DFT results

Crystal, Case, Functional, Remark, +1/0 trap level above the valence band edge of amorphous Y₂O₃ [eV]
interstitial H near the interface of amorphous Y2O3 on amorphous SiO2, "1.3 Å into the amorphous SiO2 from interface 1, bonded to 1 O at charge +1, bonded to 1 Si at charge -1", HISS, one site in one model; one charge is only metastable; the same calculation in HSE06 missed its lab check, 6.07